Crystal	Case	Method	Remark	Result
unsupported 8-cation-layer Hf0.5Zr0.5O2 (-111) slab cleaved from the monoclinic P21/c phase	Hf/Zr in alternate layers, double-sided adsorption, 4 H2O per side, cell area 44 Å²	one-shot HSE06 on r²SCAN+rVV10 orbitals and geometries	not checked against measurements; some molecules are loosely bound and turn easily; sensitive to the arrangement of H; the k-mesh can miss a band edge	higher of the two faces' vacuum levels minus the valence band edge energy 6.32 eV; ionization energy (IE) on the side with the lower vacuum energy 6.27 eV; χ (face with higher E_vac) 0.83 eV; electron affinity (EA) on the lower-vacuum-level side 0.78 eV; calculated E_gap (counting any surface states) 5.49 eV
unsupported 6-cation-layer ZrO2 (100) slab cleaved from the centrosymmetric orthorhombic Pbcn phase	clean slab, indexed to a 5.0 × 5.6 × 5.2 Å bulk cell	r²SCAN+rVV10	the same calculation in HSE06 missed its lab check; the Pbcn crystal isn't quite a minimum; it may have no barrier to the lower form; only metastable; the k-mesh can miss a band edge	ionisation potential from the bulk valence band maximum at the higher-vacuum-level face 8.19 eV; depth of the bulk valence band maximum below the lower of the two surface vacuum levels 8.17 eV
free-standing (100) slab of polar orthorhombic (Pca21) HfO2 with 2 cation layers	polar axis: c, adsorbates: none	HSE06 on r²SCAN+rVV10 geometries	not checked against measurements; the film left that phase as it relaxed, and what it became depends on the search; the k-mesh can miss a band edge	ionization energy averaged over both surfaces 8.48 eV; average electron affinity (EA) of the top and bottom surfaces 2.69 eV; calculated E_gap (counting any surface states) 5.79 eV